Formula; Space group; System; Functional; Remark; Result
GePbCSn; Cc, #9; external pressure of 5 GPa; PET-OMAD-S (machine-learned potential); without LO-TO splitting; top zone-centre optical mode 589 cm^-1
Sr2AlO3H; I4mm; -; PBEsol; -; "wavenumber of the lowest-lying optical phonon at the Brillouin zone centre (negative if imaginary) 129.3 cm^-1; mean high-frequency relative permittivity 3.891; n_avg (long-wavelength limit, mean over directions) 1.973; refractive index difference n_e − n_o 0.028"
Ni4BC; P4/mmm, #123; -; vdW-DF-cx; -; DOS near E_F (about ±0.2 eV) 0.262 states/eV per atom
RuRh3Al4; P4/mmm; -; PBEsol; -; wavenumber of the lowest-lying optical phonon at the Brillouin zone centre (negative if imaginary) 97.48 cm^-1